{"compound": "rhombohedral Rb3SbTe3Se (12-32) surface", "space_group": "R3m, #160", "method": "r2SCAN+rVV10", "surface energy [J/m²]": 0.35}
{"compound": "tetragonal Ba3Ta4ReO15 (111) surface", "space_group": "P4/mbm, #127", "method": "r2SCAN", "surface energy [J/m²]": 1.15}